{"formula": "Pd4Au", "sg": "Immm", "case": "+1% biaxial strain in the (010) plane", "xc": "r2SCAN", "longest distance from Pd to its first shell of neighbours [Å]": 2.916, "strain normal to the (010) plane [%]": -1.712}
{"formula": "Pd₂B", "sg": "Pnnm", "case": "uniaxially strained by +2% along [001]", "xc": "r2SCAN", "longest distance from Pd to its first shell of neighbours [Å]": 2.124, "mean transverse strain [%]": -0.659}
{"formula": "AgPdO₂", "sg": "Pmmm", "case": "(001) biaxial strain, ε = +2%", "xc": "r2SCAN", "longest distance from Pd to its first shell of neighbours [Å]": 2.015, "strain normal to the (001) plane [%]": -1.854}